Relaxed structures from a DFT study of interstitial Li at the intrinsic stacking fault on (111) in C (Fd-3m)

They can include metastable forms, forms that only their symmetry keeps from distorting, and reference structures, such as a clean host or a free molecule. Many lattices were held, and may come from another functional. Learned potentials proposed many of the starting structures, and made any amorphous part.

A periodic cell with the fault and a point defect at one site (264 C and 1 Li atoms, charge +1), relaxed in r2SCAN:
265
Lattice="7.5537 -4.3611 0 0 8.7223 0 0 0 22.6721" pbc="T T T"
C 3.777 -2.18 1.515
C 6.295 -2.18 1.515
C 0 0 1.515
C 2.518 0 1.515
C 5.036 0 1.515
C 1.259 2.181 1.515
C 3.776 2.181 1.515
C 6.294 2.181 1.515
C 0 4.362 1.516
C 2.518 4.361 1.515
C 5.035 4.361 1.515
C 1.259 6.542 1.515
C 5.036 -2.907 2.028
C 1.259 -0.727 2.028
C 3.777 -0.727 2.028
C 6.294 -0.726 2.028
C 0 1.454 2.028
C 2.518 1.454 2.028
C 5.035 1.454 2.028
C 1.259 3.635 2.028
C 3.776 3.634 2.028
C 6.295 3.635 2.028
C 0 5.815 2.028
C 2.518 5.815 2.028
C 5.036 -2.907 3.568
C 1.259 -0.726 3.568
C 3.777 -0.727 3.568
C 6.294 -0.726 3.568
C 0 1.454 3.568
C 2.518 1.454 3.568
C 5.035 1.454 3.568
C 1.259 3.635 3.568
C 3.777 3.635 3.568
C 6.295 3.635 3.568
C 0 5.815 3.568
C 2.518 5.815 3.568
C 6.295 -3.634 4.081
C 2.518 -1.453 4.081
C 5.035 -1.453 4.081
C 1.259 0.727 4.081
C 3.776 0.727 4.081
C 6.294 0.727 4.081
C 0 2.908 4.08
C 2.518 2.908 4.081
C 5.036 2.908 4.08
C 1.259 5.089 4.081
C 3.777 5.088 4.081
C 0 7.269 4.081
C 6.294 -3.634 5.621
C 2.517 -1.453 5.621
C 5.035 -1.453 5.621
C 1.258 0.727 5.621
C 3.776 0.727 5.621
C 6.294 0.727 5.621
C 0 2.908 5.62
C 2.517 2.908 5.621
C 5.035 2.908 5.62
C 1.259 5.088 5.621
C 3.776 5.088 5.621
C 0 7.269 5.621
C 3.776 -2.18 6.133
C 6.294 -2.18 6.134
C 0 0 6.134
C 2.517 0 6.133
C 5.035 0 6.133
C 1.258 2.181 6.133
C 3.776 2.181 6.133
C 6.294 2.181 6.133
C -0.001 4.362 6.133
C 2.517 4.362 6.133
C 5.035 4.362 6.133
C 1.258 6.542 6.134
C 3.776 -2.18 7.673
C 6.294 -2.18 7.674
C -0.001 0 7.674
C 2.517 0 7.674
C 5.035 0 7.673
C 1.258 2.181 7.673
C 3.776 2.181 7.673
C 6.294 2.181 7.674
C -0.001 4.362 7.673
C 2.517 4.362 7.673
C 5.035 4.362 7.673
C 1.258 6.542 7.674
C 5.035 -2.907 8.186
C 1.258 -0.727 8.187
C 3.776 -0.726 8.186
C 6.294 -0.726 8.186
C -0.001 1.454 8.187
C 2.517 1.454 8.186
C 5.035 1.454 8.186
C 1.258 3.635 8.186
C 3.776 3.635 8.186
C 6.294 3.635 8.187
C -0.001 5.815 8.186
C 2.517 5.815 8.186
C 5.035 -2.907 9.725
C 1.259 -0.727 9.726
C 3.777 -0.727 9.724
C 6.294 -0.726 9.724
C -0.001 1.455 9.726
C 2.518 1.454 9.725
C 5.035 1.453 9.724
C 1.259 3.635 9.724
C 3.776 3.634 9.724
C 6.293 3.634 9.726
C -0.001 5.814 9.725
C 2.518 5.815 9.724
C 6.293 -3.634 10.242
C 2.519 -1.454 10.241
C 5.035 -1.453 10.241
C 1.259 0.728 10.242
C 3.777 0.727 10.241
C 6.294 0.727 10.242
C 0 2.91 10.241
C 2.517 2.908 10.241
C 5.033 2.906 10.241
C 1.259 5.088 10.241
C 3.776 5.088 10.242
C -0.001 7.268 10.242
C 6.291 -3.632 11.805
C 2.522 -1.456 11.802
C 5.034 -1.451 11.804
C 1.262 0.729 11.805
C 3.779 0.727 11.804
C 6.293 0.725 11.804
C 0 2.912 11.801
C 2.519 2.91 11.804
C 5.031 2.905 11.802
C 1.26 5.086 11.804
C 3.774 5.088 11.804
C -0.001 7.265 11.805
C 5.027 -2.903 12.322
C 1.265 -0.731 12.318
C 3.777 -0.725 12.328
C 6.293 -0.727 12.328
C -0.001 1.462 12.318
C 2.525 1.458 12.322
C 5.036 1.452 12.328
C 1.26 3.635 12.328
C 3.776 3.636 12.328
C 6.288 3.631 12.318
C 0 5.806 12.322
C 2.517 5.814 12.328
C 5.005 -2.89 13.886
C 1.295 -0.748 13.866
C 3.78 -0.723 13.895
C 6.29 -0.726 13.895
C 5.037 1.449 13.895
C 0 1.496 13.866
C 2.548 1.471 13.886
C 1.263 3.635 13.895
C 3.773 3.638 13.895
C 6.258 3.613 13.866
C 0 5.78 13.886
C 2.516 5.811 13.895
C 6.224 -3.594 14.39
C 2.529 -1.46 14.415
C 5.03 -1.445 14.417
C 3.787 0.727 14.417
C 6.29 0.718 14.417
C 1.329 0.767 14.39
C 0 2.921 14.415
C 2.523 2.916 14.417
C 5.024 2.901 14.415
C 1.264 5.079 14.418
C 3.767 5.088 14.417
C -0.001 7.188 14.39
Li -0.001 0 14.933
C 6.257 -3.612 15.993
C 2.517 -1.453 15.962
C 5.03 -1.448 15.963
C 1.297 0.749 15.993
C 3.784 0.729 15.963
C 6.293 0.719 15.963
C 0 2.907 15.962
C 2.523 2.912 15.963
C 5.036 2.908 15.962
C 1.261 5.081 15.963
C 3.77 5.09 15.963
C 0 7.225 15.993
C 3.774 -2.179 16.48
C 6.288 -2.169 16.486
C 2.531 0 16.486
C 5.036 0 16.48
C 1.265 2.192 16.486
C 3.779 2.182 16.48
C 6.288 2.169 16.486
C 0 4.359 16.48
C 2.518 4.361 16.48
C 5.022 4.361 16.487
C 1.266 6.53 16.486
C 0 0 16.562
C 3.776 -2.18 18.024
C 6.293 -2.176 18.029
C 2.522 0 18.029
C 5.036 0 18.024
C 1.261 2.185 18.029
C 3.778 2.181 18.024
C 6.292 2.177 18.029
C 0 4.36 18.024
C 2.518 4.361 18.024
C 5.031 4.361 18.029
C 1.262 6.538 18.029
C 0 0 18.059
C 5.034 -2.906 18.54
C 1.265 -0.73 18.548
C 3.778 -0.727 18.54
C 6.294 -0.725 18.54
C 0 1.461 18.548
C 2.52 1.455 18.539
C 5.034 1.453 18.54
C 1.259 3.636 18.54
C 3.775 3.634 18.54
C 6.289 3.631 18.548
C 0 5.813 18.539
C 2.519 5.814 18.54
C 5.035 -2.907 20.081
C 1.261 -0.728 20.085
C 3.778 -0.727 20.081
C 6.295 -0.726 20.081
C 0 1.457 20.085
C 2.519 1.454 20.081
C 5.035 1.453 20.081
C 1.259 3.635 20.081
C 3.776 3.634 20.081
C 6.292 3.633 20.085
C 0 5.814 20.081
C 2.519 5.814 20.081
C 6.294 -3.634 20.595
C 2.519 -1.455 20.596
C 5.036 -1.453 20.594
C 1.26 0.727 20.595
C 3.777 0.727 20.594
C 6.295 0.727 20.594
C 0 2.909 20.596
C 2.518 2.908 20.594
C 5.034 2.907 20.596
C 1.259 5.088 20.594
C 3.777 5.088 20.594
C 0 7.267 20.595
C 6.294 -3.634 22.135
C 2.519 -1.454 22.135
C 5.036 -1.454 22.134
C 1.259 0.727 22.135
C 3.777 0.727 22.134
C 6.295 0.727 22.134
C 0 2.908 22.135
C 2.518 2.908 22.134
C 5.035 2.907 22.135
C 1.259 5.088 22.134
C 3.777 5.088 22.134
C 0 7.268 22.135
C 3.777 -2.181 22.648
C 6.295 -2.18 22.647
C 0 0 22.647
C 2.518 0 22.647
C 5.036 0 22.647
C 1.259 2.181 22.647
C 3.776 2.18 22.648
C 6.295 2.181 22.647
C 0 4.362 22.648
C 2.518 4.361 22.647
C 5.035 4.361 22.647
C 1.259 6.542 22.647

A periodic cell with the fault and a point defect at one site (264 C and 1 Li atoms, charge +1), relaxed in r2SCAN:
265
Lattice="7.5537 -4.3611 0 0 8.7223 0 0 0 22.6721" pbc="T T T"
C 6.295 -2.183 1.518
C 2.518 -0.002 1.518
C 5.036 -0.002 1.518
C 1.259 2.178 1.518
C 3.777 2.178 1.518
C 6.295 2.178 1.518
C 0 4.359 1.518
C 2.518 4.359 1.518
C 5.036 4.359 1.518
C 1.259 6.54 1.518
C 3.777 6.539 1.518
C 0 8.72 1.518
C 3.777 -0.729 2.03
C 6.295 -0.729 2.03
C 0 1.451 2.03
C 2.518 1.452 2.03
C 5.036 1.451 2.03
C 1.259 3.632 2.03
C 3.777 3.632 2.03
C 6.295 3.632 2.03
C 0 5.813 2.031
C 2.518 5.813 2.03
C 5.036 5.813 2.031
C 1.259 7.993 2.03
C 3.777 -0.729 3.571
C 6.295 -0.729 3.571
C 0 1.451 3.571
C 2.518 1.451 3.571
C 5.036 1.451 3.571
C 1.259 3.632 3.571
C 3.777 3.632 3.57
C 6.295 3.632 3.571
C 0 5.812 3.571
C 2.518 5.812 3.57
C 5.036 5.813 3.571
C 1.259 7.993 3.571
C 5.036 -1.456 4.083
C 1.259 0.725 4.083
C 3.777 0.725 4.083
C 6.295 0.725 4.083
C 0 2.905 4.083
C 2.518 2.905 4.083
C 5.036 2.905 4.083
C 1.259 5.086 4.083
C 3.777 5.086 4.083
C 6.295 5.086 4.083
C 0 7.266 4.083
C 2.518 7.266 4.083
C 5.036 -1.456 5.623
C 1.259 0.724 5.623
C 3.777 0.724 5.623
C 6.295 0.724 5.623
C 0 2.905 5.623
C 2.518 2.905 5.623
C 5.036 2.905 5.623
C 1.259 5.085 5.623
C 3.777 5.086 5.623
C 6.295 5.086 5.623
C 0 7.266 5.623
C 2.518 7.266 5.623
C 6.295 -2.183 6.136
C 2.518 -0.003 6.136
C 5.036 -0.002 6.136
C 1.259 2.178 6.136
C 3.777 2.178 6.136
C 6.295 2.178 6.136
C 0 4.359 6.136
C 2.518 4.359 6.136
C 5.036 4.359 6.136
C 1.259 6.539 6.136
C 3.777 6.539 6.136
C 0 8.72 6.136
C 6.295 -2.183 7.676
C 2.518 -0.003 7.676
C 5.036 -0.003 7.676
C 1.259 2.178 7.676
C 3.777 2.178 7.676
C 6.295 2.178 7.676
C 0 4.359 7.676
C 2.518 4.359 7.676
C 5.036 4.359 7.676
C 1.259 6.539 7.676
C 3.777 6.539 7.676
C 0 8.72 7.676
C 3.777 -0.73 8.188
C 6.295 -0.73 8.189
C -0.001 1.451 8.189
C 2.518 1.451 8.188
C 5.037 1.451 8.188
C 1.259 3.632 8.188
C 3.777 3.632 8.188
C 6.295 3.632 8.189
C 0 5.812 8.189
C 2.518 5.812 8.189
C 5.036 5.812 8.189
C 1.259 7.992 8.188
C 7.552 -2.91 9.727
C 3.778 -0.731 9.727
C 6.295 -0.73 9.728
C 2.518 1.451 9.726
C 5.037 1.451 9.727
C 1.258 3.633 9.727
C 3.778 3.633 9.727
C 6.295 3.631 9.728
C 0 5.812 9.728
C 2.518 5.812 9.728
C 5.036 5.812 9.728
C 1.258 7.992 9.727
C 5.037 -1.457 10.245
C 1.257 0.723 10.241
C 3.779 0.723 10.241
C 6.296 0.724 10.245
C 0 2.905 10.245
C 2.518 2.907 10.241
C 5.036 2.905 10.245
C 7.553 2.904 10.245
C 1.259 5.086 10.245
C 3.777 5.086 10.245
C 6.294 5.085 10.245
C 2.518 7.266 10.245
C 5.037 -1.458 11.809
C 7.552 -1.455 11.808
C 1.253 0.721 11.8
C 3.782 0.721 11.8
C 6.297 0.724 11.809
C 2.518 2.911 11.8
C 5.038 2.906 11.808
C 7.552 2.903 11.809
C 1.258 5.087 11.809
C 3.777 5.087 11.809
C 6.293 5.085 11.809
C 2.518 7.264 11.808
C 7.549 -2.909 12.327
C 3.778 -0.734 12.327
C 6.295 -0.73 12.332
C 2.518 1.451 12.298
C 5.04 1.452 12.327
C 1.256 3.635 12.327
C 3.78 3.635 12.327
C 6.295 3.632 12.332
C 0 5.812 12.332
C 2.518 5.812 12.332
C 5.036 5.812 12.332
C 1.257 7.989 12.327
C 2.518 1.451 13.812
C 7.54 -2.911 13.891
C 3.784 -0.741 13.891
C 6.297 -0.731 13.898
C 5.049 1.45 13.891
C 1.253 3.644 13.891
C 3.783 3.644 13.891
C 6.292 3.63 13.898
C 0 5.812 13.898
C 2.518 5.815 13.898
C 5.036 5.812 13.898
C 1.251 7.982 13.891
C 5.041 -1.461 14.419
C 1.22 0.702 14.389
C 3.816 0.702 14.39
C 6.302 0.722 14.419
C 0.001 2.904 14.419
C 2.518 2.95 14.389
C 5.035 2.904 14.419
C 7.548 2.9 14.419
C 1.257 5.093 14.419
C 3.778 5.093 14.419
C 6.288 5.083 14.419
C 2.518 7.267 14.419
Li 2.518 1.451 15.444
C 5.041 -1.464 15.964
C 7.542 -1.45 15.966
C 1.19 0.685 15.992
C 3.846 0.685 15.992
C 6.304 0.724 15.965
C 5.047 2.911 15.966
C 7.548 2.897 15.964
C 2.518 2.984 15.992
C 1.254 5.094 15.964
C 3.781 5.094 15.964
C 6.285 5.085 15.964
C 2.518 7.253 15.966
C 6.291 -2.186 16.483
C 2.518 -0.045 16.51
C 5.065 -0.02 16.493
C 1.222 2.199 16.51
C 3.813 2.199 16.51
C 6.298 2.175 16.483
C 7.524 4.342 16.493
C 0.001 4.363 16.483
C 2.518 4.392 16.493
C 5.035 4.363 16.483
C 1.254 6.538 16.483
C 3.781 6.538 16.483
C 6.293 -2.184 18.028
C 2.518 -0.01 18.038
C 5.043 -0.006 18.035
C 1.253 2.182 18.038
C 3.783 2.182 18.038
C 6.296 2.177 18.028
C 0 4.36 18.028
C 2.518 4.367 18.034
C 5.036 4.36 18.027
C 7.547 4.355 18.035
C 1.257 6.538 18.027
C 3.778 6.539 18.028
C 7.549 -2.911 18.546
C 3.781 -0.733 18.546
C 6.298 -0.731 18.545
C 5.041 1.45 18.546
C 2.518 1.451 18.54
C 1.258 3.637 18.546
C 3.778 3.637 18.546
C 6.292 3.63 18.545
C 0 5.812 18.542
C 2.518 5.816 18.545
C 5.036 5.812 18.542
C 1.255 7.989 18.546
C 7.552 -2.911 20.085
C 3.778 -0.73 20.085
C 6.296 -0.73 20.085
C 2.518 1.451 20.083
C 5.037 1.451 20.085
C 1.259 3.634 20.085
C 3.777 3.634 20.085
C 6.293 3.631 20.085
C 0 5.812 20.084
C 2.518 5.814 20.085
C 5.036 5.812 20.084
C 1.258 7.992 20.085
C 5.037 -1.457 20.598
C 1.258 0.724 20.596
C 3.777 0.724 20.596
C 6.296 0.724 20.598
C 0 2.905 20.598
C 2.518 2.906 20.596
C 5.036 2.905 20.598
C 7.553 2.904 20.598
C 1.259 5.087 20.598
C 3.777 5.087 20.598
C 6.294 5.085 20.598
C 2.518 7.266 20.598
C 5.036 -1.456 22.137
C 1.259 0.725 22.137
C 3.777 0.725 22.137
C 6.295 0.724 22.137
C 0 2.905 22.138
C 2.518 2.905 22.137
C 5.036 2.905 22.138
C 1.259 5.086 22.138
C 3.777 5.086 22.138
C 6.294 5.086 22.138
C 0 7.266 22.137
C 2.518 7.267 22.138
C 2.518 -0.002 22.65
C 5.036 -0.002 22.65
C 1.259 2.178 22.65
C 3.777 2.178 22.65
C 2.518 4.359 22.65
C 0 8.72 22.65
C 6.295 -2.183 22.65
C 6.295 2.178 22.65
C 0 4.359 22.65
C 5.036 4.359 22.65
C 1.259 6.54 22.65
C 3.777 6.54 22.65

A periodic cell with the fault and a point defect at one site (264 C and 1 Li atoms, charge +1), relaxed in r2SCAN:
265
Lattice="7.5537 -4.3611 0 0 8.7223 0 0 0 22.6721" pbc="T T T"
C 3.777 -2.18 1.519
C 6.295 -2.18 1.519
C -0.001 0 1.52
C 2.518 0 1.519
C 5.037 0 1.52
C 1.259 2.181 1.519
C 3.777 2.181 1.52
C 6.295 2.181 1.519
C 0 4.361 1.519
C 2.518 4.362 1.52
C 5.036 4.361 1.519
C 1.259 6.542 1.519
C 5.036 -2.907 2.032
C 1.259 -0.727 2.032
C 3.777 -0.727 2.032
C 6.295 -0.727 2.032
C 0 1.454 2.032
C 2.518 1.454 2.031
C 5.036 1.454 2.032
C 1.259 3.635 2.032
C 3.777 3.635 2.032
C 6.294 3.634 2.032
C 0 5.815 2.032
C 2.518 5.815 2.032
C 5.036 -2.907 3.572
C 1.259 -0.727 3.572
C 3.777 -0.727 3.572
C 6.295 -0.727 3.572
C 0 1.454 3.572
C 2.518 1.454 3.572
C 5.036 1.454 3.572
C 1.259 3.634 3.572
C 3.777 3.635 3.572
C 6.295 3.634 3.572
C 0 5.815 3.572
C 2.518 5.815 3.572
C 6.295 -3.634 4.085
C 2.518 -1.453 4.084
C 5.036 -1.454 4.084
C 1.259 0.727 4.084
C 3.777 0.727 4.084
C 6.295 0.727 4.084
C 0 2.907 4.085
C 2.518 2.908 4.084
C 5.036 2.908 4.085
C 1.259 5.088 4.085
C 3.777 5.088 4.085
C 0 7.269 4.085
C 6.295 -3.634 5.625
C 2.518 -1.454 5.624
C 5.036 -1.454 5.624
C 1.259 0.727 5.624
C 3.777 0.727 5.624
C 6.295 0.727 5.624
C 0 2.907 5.624
C 2.518 2.907 5.624
C 5.036 2.908 5.625
C 1.259 5.088 5.624
C 3.777 5.088 5.625
C 0 7.269 5.625
C 3.777 -2.18 6.137
C 6.295 -2.18 6.137
C 0 0 6.137
C 2.518 0 6.137
C 5.036 0 6.137
C 1.259 2.181 6.137
C 3.777 2.181 6.137
C 6.295 2.181 6.137
C 0 4.361 6.137
C 2.518 4.361 6.137
C 5.036 4.361 6.137
C 1.259 6.542 6.137
C 3.777 -2.181 7.677
C 6.295 -2.181 7.677
C 0 0 7.677
C 2.518 0 7.677
C 5.035 0 7.677
C 1.259 2.181 7.677
C 3.777 2.181 7.677
C 6.294 2.181 7.677
C 0 4.361 7.677
C 2.518 4.361 7.677
C 5.036 4.361 7.677
C 1.259 6.542 7.677
C 5.036 -2.907 8.189
C 1.259 -0.727 8.19
C 3.777 -0.727 8.19
C 6.294 -0.727 8.19
C 0 1.454 8.19
C 2.518 1.454 8.19
C 5.036 1.454 8.19
C 1.259 3.634 8.19
C 3.777 3.634 8.19
C 6.295 3.634 8.19
C 0 5.815 8.19
C 2.518 5.815 8.19
C 5.036 -2.907 9.728
C 1.259 -0.727 9.728
C 3.777 -0.727 9.729
C 6.294 -0.727 9.728
C 0 1.454 9.728
C 2.518 1.454 9.729
C 5.035 1.454 9.729
C 1.259 3.634 9.728
C 3.777 3.634 9.728
C 6.295 3.635 9.728
C 0 5.815 9.728
C 2.518 5.815 9.728
C 6.295 -3.634 10.245
C 2.518 -1.454 10.245
C 5.036 -1.454 10.245
C 1.259 0.727 10.246
C 3.777 0.727 10.246
C 6.295 0.727 10.245
C 0 2.908 10.245
C 2.518 2.907 10.246
C 5.036 2.908 10.245
C 1.259 5.088 10.245
C 3.777 5.088 10.245
C 0 7.269 10.245
C 6.294 -3.634 11.807
C 5.036 -1.454 11.807
C 7.553 -1.453 11.807
C 1.259 0.727 11.808
C 3.777 0.727 11.808
C 6.295 0.727 11.807
C 2.518 2.908 11.808
C 5.037 2.908 11.807
C 1.258 5.088 11.807
C 3.777 5.088 11.807
C 0 7.268 11.807
C 2.518 7.267 11.807
C 5.036 -2.907 12.329
C 7.552 -2.906 12.327
C 3.777 -0.729 12.327
C 6.293 -0.726 12.327
C 2.518 1.454 12.329
C 5.037 1.455 12.327
C 1.258 3.636 12.327
C 3.778 3.635 12.327
C 6.296 3.635 12.327
C 0 5.815 12.329
C 2.518 5.813 12.328
C 1.259 7.994 12.327
C 5.036 -2.907 13.892
C 7.548 -2.906 13.888
C 3.778 -0.732 13.888
C 6.292 -0.725 13.889
C 2.518 1.454 13.894
C 5.041 1.455 13.888
C 1.255 3.638 13.888
C 3.781 3.638 13.888
C 6.298 3.636 13.889
C 0 5.815 13.892
C 2.518 5.811 13.889
C 1.258 7.99 13.888
C 6.293 -3.633 14.411
C 5.036 -1.455 14.411
C 7.547 -1.45 14.404
C 1.252 0.723 14.4
C 3.783 0.723 14.4
C 6.296 0.728 14.411
C 2.518 2.915 14.4
C 5.043 2.912 14.404
C 1.257 5.089 14.411
C 3.778 5.089 14.411
C 0 7.267 14.411
C 2.518 7.261 14.404
C 7.525 -1.437 15.944
C 1.222 0.706 15.926
C 3.813 0.706 15.926
C 2.518 2.95 15.926
C 5.065 2.925 15.944
C 2.518 7.235 15.944
C 6.291 -3.631 15.954
C 5.035 -1.458 15.954
C 6.298 0.73 15.954
C 1.254 5.089 15.954
C 3.781 5.09 15.954
C 0.001 7.264 15.954
C 2.518 -0.079 16.445
C 1.19 2.221 16.445
C 3.846 2.22 16.445
C 6.285 -2.18 16.473
C 5.047 -0.006 16.471
C 7.548 0.008 16.473
C 6.304 2.181 16.473
C 2.518 4.375 16.471
C 5.041 4.369 16.473
C 7.542 4.355 16.471
C 1.255 6.533 16.473
C 3.781 6.534 16.473
Li 2.518 1.454 16.992
C 6.287 -2.178 18.019
C 0.001 0 18.019
C 2.518 -0.043 18.05
C 5.035 0 18.019
C 7.548 0.005 18.019
C 1.221 2.203 18.05
C 3.814 2.202 18.05
C 6.301 2.183 18.019
C 2.518 4.361 18.019
C 5.041 4.366 18.019
C 1.257 6.535 18.019
C 3.778 6.535 18.02
C 5.036 -2.907 18.536
C 7.54 -2.907 18.543
C 3.783 -0.738 18.543
C 6.292 -0.725 18.536
C 5.049 1.454 18.543
C 1.252 3.646 18.543
C 3.784 3.646 18.543
C 6.297 3.636 18.536
C 0 5.815 18.536
C 2.518 5.812 18.536
C 1.252 7.984 18.543
C 2.518 1.454 18.62
C 5.036 -2.907 20.08
C 7.549 -2.907 20.086
C 3.779 -0.731 20.086
C 6.294 -0.726 20.08
C 2.518 1.454 20.116
C 5.04 1.454 20.086
C 1.257 3.638 20.086
C 3.779 3.638 20.086
C 6.296 3.635 20.08
C 0 5.815 20.08
C 2.518 5.814 20.08
C 1.256 7.992 20.086
C 5.037 -1.455 20.597
C 7.551 -1.452 20.596
C 1.253 0.724 20.605
C 3.783 0.724 20.605
C 6.296 0.727 20.597
C 2.518 2.915 20.605
C 5.038 2.909 20.597
C 7.552 2.906 20.597
C 1.258 5.09 20.597
C 3.777 5.09 20.597
C 6.293 5.088 20.597
C 2.518 7.266 20.597
C 6.294 -3.634 22.138
C 2.518 -1.454 22.138
C 5.037 -1.454 22.138
C 1.256 0.726 22.142
C 3.779 0.726 22.142
C 6.296 0.727 22.138
C -0.001 2.908 22.138
C 2.518 2.911 22.142
C 5.037 2.908 22.138
C 1.259 5.089 22.138
C 3.777 5.089 22.138
C -0.001 7.268 22.138
C 3.777 -2.18 22.651
C 6.295 -2.181 22.651
C 2.518 -0.001 22.652
C 5.037 -0.001 22.652
C 1.258 2.181 22.652
C 3.778 2.181 22.652
C 6.295 2.181 22.651
C 0 4.362 22.651
C 2.518 4.363 22.652
C 5.036 4.362 22.651
C 7.552 4.36 22.652
C 1.259 6.542 22.651
